| Compound | Symmetry | Case | Theory | Remark | Result |
|---|---|---|---|---|---|
| gaseous CoCp(thf)⁻ | - | quartet, in loosely held pieces, anion of: (cyclopentadienyl)(tetrahydrofuran)cobalt | ωB97X-D3(BJ) | the ion is at best metastable | Co Hirshfeld charge -0.31 e; unpaired spin population on cobalt from Hirshfeld analysis 2.75 |
| one Mo adatom at the triangular-microfaceted B step of the Mg(0001) surface | - | - | RPBE | the same calculation in r2SCAN+rVV10 missed its lab check on barriers; the adatom is metastable, as it's lower once it enters or rearranges the surface; functionals disagree on its spin | activation energy for adatom hopping on the upper terrace 0.030 eV; edge-diffusion activation barrier at the lower step edge (hop mechanism) 0.184 eV; step-descent barrier by hopping, from the upper step edge 0.430 eV; EES (hopping), descent saddle relative to terrace saddle 0.277 eV; descent saddle-point energy for the exchange mechanism, relative to the upper-edge adsorption site 0.010 eV; excess energy of the exchange-descent transition state over the terrace-diffusion transition state -0.143 eV |
| bare Cu(100) | - | Cl atom (in Cl3Si; bonded to Si, and to Cu of the surface; one of 2 alike) of reacted SiCl4 (split into Cl3Si (on Cu) and Cl (on Cu)), coverage 0.99 per nm² | r2SCAN+rVV10 | other products may be lower | Cl–Si bond length 2.14 angstrom; bond length between adsorbate Cl and surface Cu 2.53 angstrom; height z (z = 0 at the top heavy atom of the adsorbate-free surface) 2.6 angstrom |
| transition state of the gas-phase silylation Ti(CH3)2Cp2 + Si2H6 → Ti(SiH3)(CH3)Cp2 + SiH3CH3 | - | along the singlet reaction coordinate | ωB97X-D3(BJ) | - | Ti···C separation in the bond undergoing cleavage 2.44 angstrom; bond order (Mayer) of the Ti–C bond undergoing cleavage 0.49; d(Si–Si) of the breaking bond 3.28 angstrom; MBO of the breaking Si–Si bond 0.25; length of the developing titanium–silicon bond 4.25 angstrom; Mayer bond order between the bond-forming Ti and Si atoms 0.07 |
| a-InGaZnO (In:Ga:Zn = 2:3:1) | - | In atom (bonded to 6 O at 2.08 to 2.30 Å), non-defective cell, melt-quench realization 3 | HSE06 on r2SCAN geometries | such values missed their lab check, which had only other elements; a learned potential made the glass | ¹¹⁵In quadrupolar coupling constant C_Q -170 MHz |
| rutile O2Sn | - | S_O defect, μ_tot(q = +5) = 1 μB, μ_tot(q = +4) = 0 μB | HISS | one charge is never the lowest (negative U); the same atoms are lower as another defect; it has rearranged away from the named sites; an unsure charge correction; such values missed their lab check | classical (Franck-Condon) emission energy for radiative electron capture at charge +5 1.08 eV; optical ionization energy (vertical) for hole detrapping from charge +5 2.97 eV |
| diamond cubic Si | Fd-3m | B on Si's site next to Ga on Si's site, net spin 0 μB at charge 0 and 1 μB at charge -1 | DD-r2SCAN | the spin is unsure; from an extrapolated curve; such barriers missed their lab check, and real ones can be far lower | hole capture barrier Eb (classical, CCD, initial charge state q = -1) 0.01 eV |
| a-InGaZnO (In:Ga:Zn = 1:1:4) | - | O atom (bonded to 1 In, 1 Ga and 1 Zn at 1.80 to 2.09 Å), non-defective cell, melt-quench realization 5 | r²SCAN | such values missed their lab check; a learned potential made the glass | C_Q(¹⁷O) 3.50 MHz; asymmetry parameter of the nuclear quadrupole interaction 0.85 |
| α-Al2O3 | R-3c | Hf on Al's site next to Si on Al's site, charge -2, atom: Si with 3 O at 1.94 Å and 1 Al at 2.37 Å, part of the defect | r²SCAN | - | ground-state Bader charge of Si 0.58 e |
| a-InGaZnO (In:Ga:Zn = 1:4:1) | - | Ga atom (bonded to 4 O; 3.13 Å from the defect) at interstitial H (charge +1; as a hydroxyl; nearest metals Ga at 2.4 Å, Ga at 2.4 Å, Ga at 2.7 Å, In at 3.1 Å and Ga at 3.1 Å) | HSE06 on r2SCAN geometries | such values missed their lab check; a learned potential made the glass; the sign means little, as η is near 1 | ⁷¹Ga NMR quadrupolar coupling parameter C_Q -12.7 MHz |
| HCOOH adsorbed on bare GaN(10-10) | - | coverage 1.01 per nm², reacted: split into CHO2 (on Ga) and H (on N), 1 O-H bond opened | ωB97M-V//r2SCAN+rVV10 | not checked against measurements; other products may be lower | E_ads for reactive adsorption from the gas phase (negative if exothermic) -3.33 eV |
| aqueous-phase water attack that cleaves the Si-C bond of a low-k carbon-doped oxide model (the Si(OH)3-CH3 cluster) | - | direct reaction in pure water with 4 more waters included explicitly, no intermediate adduct | DLPNO-CCSD(T)/CBS//B3LYP-D4 plus ωB97M-V/SMD solvation | this method missed its lab check | overall free-energy barrier ΔG‡ (25 °C, largest climb from the reactants or any earlier minimum) 219.0 kJ/mol; log10 k (Eyring, per bond, k in s⁻¹, 25 °C, pure water) -25.6 |
| β-Si3N4 (0001) with surface densities of 6.0 nm⁻² for NH2 and 6.0 nm⁻² for NH | - | N atom (in C4H12N2Si; bonded to 2 C and Si; N-C 1.45 Å, N-Si 1.71 Å) of the adsorbed product of the step N-SiH(NMe2)2* + H → N-SiH(NMe2)(NMeCH2)* + H2 (earlier: SiH(NMe2)3 binds at N-H and loses NMe2 as HNMe2), adsorbed at a surface density of 0.67 × 10¹⁴ per cm² | r2SCAN ΔSCF on r2SCAN+rVV10 geometries | not checked against measurements; the product may have lower forms | ΔEB(N 1s) relative to gas-phase 3DMAS (N bound to 2 C and Si) -1.07 eV; initial-state N 1s binding-energy shift vs. N bound to 2 C and Si in gas-phase tris(dimethylamino)silane (TDMAS) -0.22 eV; screening contribution to the N 1s binding-energy shift relative to N bonded to 2 C and Si in tris(dimethylamino)silane vapour -0.85 eV |
| NW | Pm-3m | Re_i defect | optB86b-vdW on r2SCAN geometries | not checked against measurements; it pushes an atom of W off its site | heat of solution of Re from bulk rhenium 1.31 eV |
| a free-standing (001) film of 6 cation layers cut from polar orthorhombic (Pca21) Hf0.5Zr0.5O2 | - | polar axis c, Hf and Zr in alternate planes, 1×2 cell, with 2 × (OH⁻ added on the positive face and H⁺ added on the negative face), doped with 2 Dy for Hf and 1 O vacancy per 53 Å² cell, dopants in the middle layers | r2SCAN+rVV10 | not checked against measurements; includes the doped film's leaving its phase; includes a move of the O vacancy to the surface | dopant solution energy per Dy atom, bixbyite Dy2O3 consumed and monoclinic HfO2 released -0.215 eV per Dy |
| amorphous Ga-Zn oxide (Ga:Zn = 2:1) | - | O atom (bonded to 2 Ga and 1 Zn; 3.17 Å from the defect) at an O vacancy (charge 0; the missing O was bonded to 2 Ga and 1 Zn; nearest metals Ga at 1.4 Å, Ga at 1.7 Å, Zn at 2.3 Å, Ga at 3.1 Å and Ga at 3.1 Å) | LAK on r2SCAN geometries | such values missed their lab check; a learned potential made the glass | C_Q(¹⁷O) 4.63 MHz |
| interstitial Zn near the interface of amorphous Al2O3 on amorphous InGaZn4O7 | - | 4.0 Å into the amorphous Al2O3 from interface 1, bonded to 5 O at charge +2 | HSE06 | one site in one model; shallow levels aren't counted | Fermi-level-independent charge state in the band gap of amorphous InGaZn4O7 2 e |
| B≡Si3 in place of •C≡Si3 near the {0001} 4H-SiC–SiO2 interface | - | d = 1.0 Å into 4H-SiC, interface 2: SiO2/C-face 4H-SiC(000-1) | HSE06 | one site in one model | net spin magnetic moment in charge state -1 1 Bohr magnetons; d(B–Si), shortest bond of the B atom, q = -1 1.897 angstrom; IAO atomic charge of B for the defect in charge state -1 -0.94 e; largest atomic Hirshfeld spin population, on B, charge state -1 0.49 Bohr magnetons |
| Zn2SnO4 (P4122) with Mo on 6.25% of the Sn sites (7.7×10²⁰ cm⁻³) | - | periodic array of neutral dopants, at the undoped r2SCAN lattice, no spin-orbit coupling | TASK on r2SCAN geometries | not checked against measurements | mean energy of the majority-spin Mo d level in the conduction band above the valence band edge 6.22 eV; lower edge of the majority-spin Mo d band in the conduction band relative to the VBM 6.05 eV; top of the Mo d level in the majority-spin channel of the conduction band above the valence band maximum 6.53 eV; majority-spin CB Mo d level occupation 0.0 %; percentage of the majority-spin Mo d level in the conduction band residing on Mo 33 % |
| wurtzite AlN | P63mc | Zr on Al's site next to a vacancy of N, charge -1, spin 1/2, about Cs symmetry, nucleus: Al with 4 N at 1.87 to 1.90 Å, 5.3 Å from the atom with the most spin, mean of 2 alike | PBEsol on HSE06 geometries | the isotropic part lacks core polarization | isotropic component of the aluminum-27 hyperfine interaction 30.9 MHz; axial part b of the aluminum-27 hyperfine interaction (A∥ = A_iso + 2b) 1.88 MHz |
| amorphous In-Ga oxide (In:Ga = 1:2) | - | In atom (bonded to 7 O; 3.72 Å from the defect) at interstitial H (charge +1; as a hydroxyl; nearest metals In at 2.5 Å, In at 2.5 Å, In at 2.7 Å, Ga at 2.7 Å and Ga at 2.7 Å) | r²SCAN | such values missed their lab check, which had only other elements; a learned potential made the glass | ¹¹⁵In quadrupolar coupling constant C_Q -116 MHz; asymmetry parameter of the nuclear quadrupole interaction 0.79 |
| a-InGaZnO (In:Ga:Zn = 1:2:1) | - | Ga atom (bonded to 4 O; 3.60 Å from the defect) at an O vacancy holding one H (charge +1; as H on metal; the missing O was bonded to 1 In and 2 Ga; nearest metals Ga at 1.6 Å, Ga at 2.8 Å, In at 2.8 Å, In at 2.9 Å and Zn at 3.2 Å) | r²SCAN | not checked against measurements; a learned potential made the glass; without the cell's charged background, about 0.2 eV higher per unit of positive charge; with the core hole its sign may differ | Ga 1s XPS binding energy shift (initial-state approximation) referenced to the mean of all Ga sites in the defect-free film 0.00 eV; initial-state contribution to the Ga 1s binding energy shift, referenced to the same atom with no defect present -0.05 eV |
| neutral Si–O bond hydrolysis in Si(OSiH3)(OH)2–OH (SiO2 cluster model) in water | - | pure water, 3 explicit water molecules added, via the associative pathway | ωB97M-V/SMD//B3LYP-D4 | this method missed its lab check; the change with temperature is unreliable | overall free-energy barrier ΔG‡ (80 °C, largest climb from the reactants or any earlier minimum) 95.8 kJ/mol; log10 k (Eyring, per bond, k in s⁻¹, 80 °C, pure water) -1.3; overall free-energy barrier ΔG‡ (160 °C, largest climb from the reactants or any earlier minimum) 111.9 kJ/mol; log10 k (Eyring, per bond, k in s⁻¹, 160 °C, pure water) -0.5 |
| amorphous Nb2O5 | - | reaction Nb-O + HF → Nb-F + H-O of one molecule with one Nb-O bond, at one 1.83 Å bond picked as typical, with the attacked Nb bonded to 5 O, and the leaving O to 2 Nb at an angle of 136° to the bond | PBE0-D3(BJ) on r2SCAN+rVV10 geometries | the same calculation in r2SCAN+rVV10 missed its lab check on reaction energies; a learned potential made the glass; other bonds change too; the search is unsure in glasses with a metal; the attacked bond doesn't fully break | energy of reaction from the separated gas molecule and glass, negative when energetically favored -0.17 eV |